DFT results

At the r²SCAN level, P at the (21-31) TB in hcp Ru (0.93 nm² per solute atom) (remark: not checked against measurements; the host has moments that may be an artifact) shows a solute segregation energy at the as-cleaved fracture surface, no redistribution to more stable sites, relative to a substitutional site in bulk Ru (negative means attraction to the surface) of -3.24 eV.